First-principles data

gas-phase negative ion formation via e⁻ + SiCl(NCO) → Si(NCO)⁻ + Cl; r2SCAN-D4//ωB97X-D3(BJ) (remark: not checked against measurements); 0 K thermochemical limit for the reaction: 3.02 eV
CoH(tmeda)Cl adsorbed on Co(0001), tmeda: tetramethylethylenediamine; optB88-vdW//rev-vdW-DF2 (remark: the same calculation in rev-vdW-DF2 missed its lab check; some starts fell apart, so it may be short-lived); formation energy with Co(s), CH4(g), NH3(g), HCl(g) and H2(g) as reference species: 2.62 eV